Na2O2 (P-62m); GLLB-SC; computed ΔE$_{g}$ (smallest vertical gap minus band gap, GLLB-SC) 0.35 eV